First-principles data

At the r²SCAN+rVV10 level, C₁₄H₂₂O₄ (P2₁, monoclinic) shows a mh* (∥ a) of 8.7 m₀ and an effective mass of holes in the b direction of 16 m₀.

At the DFT (r2SCAN) level, CaY2IrO6 (P21/c) shows a ⟨q_Bader⟩(Ca) of 1.53 e, a ⟨q_Bader⟩(Y) of 2.23 e, a ⟨q_Bader⟩(Ir) of 1.73 e and a ⟨q_Bader⟩(O) of -1.29 e.

At the r²SCAN+rVV10 level, Tl2NdTbS4 (P2/m) shows an electron effective mass me* along the a direction of 0.52 m₀, a me* along b of 0.88 m₀ and an electron effective mass perpendicular to the ab plane of 6.0 m₀.

At the r²SCAN+rVV10 level, Au₂Se (P4/nmm, tetragonal) shows an interband ε2 at 3 eV of 12 and an interband ε2 at 5 eV of 10.

According to DFT (r2SCAN), InPtSb (P4/nmm, tetragonal) has a plasma energy of 5.47 eV, a Fermi velocity vF (rms) of 7.63 ×10⁵ m/s, a resistivity–mean free path product (ρλ) of 13.6 ×10⁻¹⁶ Ω m², a lowest plasma frequency ωp of 4.71 eV, a largest intraband plasma frequency of 5.81 eV and a ρ0λ along the best axis of 12.1 ×10⁻¹⁶ Ω m².

At the r²SCAN+rVV10 level, La₃CaSb₄ (Pm3̄m, cubic) shows a Ca–Sb nearest-neighbor distance of 3.25 Å and a La–Sb nearest-neighbor distance of 3.25 Å.

According to DFT (r2SCAN), SnRh₂Sr₂ (C2/c, monoclinic) has a L* value of 78, a CIE a* of 0.00, a CIELAB yellow-blue coordinate b* of 5 and a C*ab of 5.

At the DFT (r2SCAN) level, Pt5S4 (P21/c) shows a K0 of 164 GPa.

According to DFT (r2SCAN), CsC8 (P6222) has a reflectance at a wavelength of 450 nm of 4 %, a reflectance at a wavelength of 550 nm of 37 %, a reflectance at a wavelength of 633 nm of 52 % and a reflectance at a wavelength of 650 nm of 53 %.

At the r²SCAN+U level, Fr2NaNpCl6 (Fm-3m) shows a ⟨q_Bader⟩(Fr) of 0.90 e, a ⟨q_Bader⟩(Na) of 0.89 e, a ⟨q_Bader⟩(Np) of 2.09 e and a ⟨q_Bader⟩(Cl) of -0.79 e.

According to DFT (r2SCAN), Zn₅Co₄ (I4/mmm, tetragonal) has a bare conduction-electron plasma energy Ep of 6.36 eV, a lowest plasmon frequency of 13.92 eV, a solar absorptivity of the opaque material of 38 %, a VLT (10 nm film) of 28 %, a width of the energy range where the principal components of Re ε differ in sign of 0.00 eV and an average interband ε₂ between 800 and 2500 nm of 21.

According to r²SCAN+rVV10, C₂₆H₂₂N₄O₄ (P1̄, triclinic) has a theoretical smallest valence-to-conduction band separation at the same k-point of 2.36 eV.

According to r²SCAN+rVV10, Ag₂BaSbAs (P4/nmm, tetragonal) has a ρλ along the worst axis of 67.0 ×10⁻¹⁶ Ω m².

At the DFT (r2SCAN) level, BaCN₂ (Pnma, orthorhombic) shows a hole mass parallel to the c-axis of 0.94 m₀, an effective mass of holes in the b direction of 1.8 m₀ and a mh* (∥ a) of 4.0 m₀.

At the r²SCAN+rVV10 level, TiMnTe₄ (C2/m, monoclinic) shows an elastic stiffness constant C46 of -8.0 GPa.

According to r²SCAN+U, FeCo₃O₈ (Cc, monoclinic) has a VB effective density of states at 300 K of 3.8e+20 cm⁻³, a VB1–VB2 splitting in the spin channel of the VBM of 0.00 eV and an absolute VBM↑–VBM↓ separation of 0.47 eV.

At the r²SCAN+U+rVV10 level, CrInSbF₆ (P1, triclinic) shows a shear modulus of 8.7 GPa, a modulus of elasticity in tension of 23.2 GPa, a negative ratio of transverse to axial strain of 0.33, a mass density of 4.66 g/cm^3, an inverse volume compressibility of 20.8 GPa and an elastic anisotropy (universal index) of 3.4.

At the DFT (r2SCAN) level, La6Ni3Cu (P21/m) shows a N_5d(EF) of La in states/(eV·La atom) of 1.02, a N_4f(EF) of La in states/(eV·La atom) of 0.096, a N_3d(EF) of Ni in states/(eV·Ni atom) of 0.29 and a N_3d(EF) of Cu in states/(eV·Cu atom) of 0.084.

According to hybrid DFT (HSE06), AmMn₂LaO₆ (Pmc2₁, orthorhombic) has a theoretical smallest valence-to-conduction band separation at the same k-point of 1.46 eV.

At the r²SCAN+rVV10 level, C10H8O6Pb (C2/c) shows a ⟨q_Bader⟩(Pb) of 1.49 e, a ⟨q_Bader⟩(H) of 0.22 e, a ⟨q_Bader⟩(C) of 0.42 e and a ⟨q_Bader⟩(O) of -1.24 e.

At the r²SCAN+U level, CeLaRb₂O₄ (P2/m, monoclinic) shows a net spin moment of 0.00 μB per atom.

At the DFT (r2SCAN) level, Ti5Al2Sn (I4/mmm) shows a Sn 5p orbital occupancy per atom of 3.2 and an EF-referenced center of mass of the occupied Sn 5p partial DOS of -3.16 eV.

At the DFT (r2SCAN) level, Zn₆PtRh (Fmmm, orthorhombic) shows a Zn–Zn nearest-neighbor distance of 2.59 Å, a Rh–Zn nearest-neighbor distance of 2.65 Å and a Pt–Zn nearest-neighbor distance of 2.66 Å.

At the DFT (r2SCAN) level, Ru₅Ta₂MgB₂ (P4/mbm, tetragonal) shows a theoretical VBM–CBM gap of 0.00 eV.